Calculated properties

## combined e⁻ and H⁺ addition to [MoOCl<sub>2</sub>(OH)<sub>3</sub>]²⁻ forming [MoCl<sub>2</sub>(OH)<sub>4</sub>]²⁻ in aqueous solution
PBE0-D3(BJ)/SMD//B3LYP-D4 with 12 explicit outer waters results
remark: the method's mean absolute error on like measurements is 0.19 V
standard reduction potential vs SHE: -0.09 V

## aqueous half-reaction [VOF(H2O)4]⁺ + e⁻ ⇌ [VF(OH)2(H2O)3]
PBE0-D3(BJ)/SMD//B3LYP-D4 with no outer waters and a literature proton hydration energy results
remark: the same calculation in ωB97M-V/SMD missed its lab check; the method's mean absolute error on like measurements is 0.38 V
standard reduction potential vs SHE: 0.12 V

## the aqueous half-reaction [TeOF3(OH)2]⁻ + 2 H⁺ + 2 e⁻ ⇌ [TeF3(OH)2]⁻ + H2O
ωB97M-V/C-PCM//B3LYP-D4 with no outer waters results
remark: the same calculation in ωB97M-V/SMD missed its lab check
standard reduction potential vs SHE: 1.17 V

## aqueous [TiCl<sub>4</sub>(H<sub>2</sub>O)<sub>2</sub>]⁰/⁻ redox couple
r²SCAN-D4/SMD//B3LYP-D4 with 12 explicit outer waters results
remark: the method's mean absolute error on like measurements is 0.30 V
standard reduction potential vs SHE: -0.10 V

## aqueous [MoOF(OH)<sub>3</sub>(H<sub>2</sub>O)]⁻/[MoF(OH)<sub>5</sub>]²⁻ couple
r²SCAN-D4/SMD//B3LYP-D4 with 12 explicit outer waters results
remark: the method's mean absolute error on like measurements is 0.30 V
standard reduction potential vs SHE: -1.09 V

## the aqueous half-reaction [VOF2(OH)(H2O)]⁻ + H2O + H⁺ + e⁻ ⇌ [VF2(OH)2(H2O)2]⁻
PBE0-D3(BJ)/SMD//B3LYP-D4 with 12 explicit outer waters results
remark: the method's mean absolute error on like measurements is 0.19 V
standard reduction potential vs SHE: 0.24 V

## the aqueous half-reaction [Te(OH)6] + 2 e⁻ ⇌ [TeO3]²⁻ + 3 H2O
r²SCAN-D4/SMD//B3LYP-D4 with 12 explicit outer waters results
remark: the method's mean absolute error on like measurements is 0.30 V
standard reduction potential vs SHE: 0.45 V

## aqueous [TeO<sub>2</sub>(OH)<sub>4</sub>]²⁻/[TeO<sub>3</sub>]²⁻ couple (2 H⁺ and 2 e⁻ consumed, 3 H<sub>2</sub>O released)
PBE0-D3(BJ)/SMD//B3LYP-D4 with no outer waters results
remark: the same calculation in ωB97M-V/SMD missed its lab check; the method's mean absolute error on like measurements is 0.38 V
standard reduction potential vs SHE: 0.97 V

## the aqueous half-reaction [WO2F2(OH)2]²⁻ + e⁻ ⇌ [WO2F2(OH)2]³⁻
ωB97M-V/C-PCM//B3LYP-D4 with no outer waters and a literature proton hydration energy results
remark: the same calculation in ωB97M-V/SMD missed its lab check
standard reduction potential vs SHE: -2.54 V